DFT results

We ran PBEsol on MgCd2Zn3Se6 (space group P3m1) (remark: without LO-TO splitting) and found that its highest Γ-point phonon frequency is 313 1/cm.
We ran PBEsol on BaAl₂Se₄ (space group Ama2) and found that its hole effective mass (harmonic mean over directions) is 0.568 m_0.
When SrIr₂O₆ (space group P3̄1m) is calculated with r2SCAN (remark: doubtful), the bulk modulus B0 is 104 GPa.
When Zn₂CdO₃ (space group Immm) is calculated with MN12-SX, the theoretical Eg^dir is 2.463 eV.
When Lu2AlSn3O6 (space group C2/m) is calculated with MACE-MPA-0 (machine-learned potential), the enthalpy of formation is -2.48 eV atom⁻¹.
We ran HSE06+D3 on AsSI (arsenic sulfoiodide) (space group P2₁/m) (constrained to the AsSBr lattice) and found that its min. optical phonon freq. at Γ (imag. as negative) is -42.32 1/cm.
When orthorhombic lanthanum scandium oxide (space group Pnma) (uniaxial [010] strain of +1.2%) is calculated with r2SCAN (remark: without LO-TO splitting), the highest Γ-point phonon frequency is 666 1/cm.
We ran PBEsol on AlN (aluminium nitride) (space group F4̄3m) and found that its birefringence (ne − no) is 0.000.
We ran HSEsol on RbHS (rubidium bisulfide) (space group R3m) and found that its theoretical Eg^dir is 4.061 eV.
We ran PET-MAD-S 1.6 (machine-learned potential) on Au₂Al (space group C2/m) (remark: without LO-TO splitting) and found that its highest Γ-point phonon frequency is 294 1/cm.
When Zn₂HgAsI₃ (space group Pm) (+0.8% (010) biaxial strain) is calculated with PBEsol, the elastic strain energy is 0.455 meV atom⁻¹ and the mean in-plane stress (negative in compression) is 0.268 GPa.
When Heusler LiPd₂Si is calculated with PBEsol+DMFT, the highest long-lived on-site d-electron moment in the paramagnetic (PM) phase is 0.016 μB, the largest instantaneous d-shell magnetic moment is 0.688 μB and the quasiparticle mass renormalisation is 1.017.
When In₆PAs₂Sb₃ (space group P3m1) is calculated with r2SCAN, the a is 4.455 Å, the c is 21.87 Å, the mass per unit volume is 5.455 g/cm³ and the ⟨dNN⟩ is 2.684 Å.
We ran SevenNet-l3i5 (machine-learned potential) on InBiO4 (space group Cmmm) and found that its cell volume per atom is 14.0 Å^3/atom.
When CsRbAu₂Br₂F₄ (space group Cm) is calculated with PET-MAD-S 1.6 (machine-learned potential), the enthalpy of formation is -1.66 eV atom⁻¹.
We ran PET-MAD-S 1.6 (machine-learned potential) on In₄GaP₄Sb (space group Imm2) (at 6 gigapascals) and found that its min. optical phonon freq. at Γ (imag. as negative) is 26.56 1/cm.